DFT results

BaAgP (P63/mmc) by r2SCAN+rVV10 → crystallographic density D_x 5.95 g cm⁻³, E_hull (compound itself excluded from the hull) -63 meV atom⁻¹, cohesive energy per atom 3.87 eV per atom
Nb-Bi compound NbBi (P4/nmm, no. 129) by r²SCAN → crystallographic density D_x 9.98 g cm⁻³, cohesive energy per atom 4.40 eV per atom, density of states at the Fermi level 0.53 per eV per atom
La1 O1 Si1 (Cmcm, no. 63) by r²SCAN → crystallographic density D_x 4.96 g cm⁻³, E_hull (compound itself excluded from the hull) 109 meV atom⁻¹, cohesive energy per atom 6.02 eV per atom, density of states at the Fermi level 0.28 per eV per atom
potassium magnesium phosphide (K2MgP) (P4/nmm, no. 129) by r²SCAN → crystallographic density D_x 1.51 g cm⁻³, E_hull (compound itself excluded from the hull) 61 meV atom⁻¹, cohesive energy per atom 2.25 eV per atom